Computed values

KGaSSe, sheet by BLYP → calculated band gap 0.00 eV
HfZr2SiO8 [I-4] by GLLB-SC → calculated band gap 7.22 eV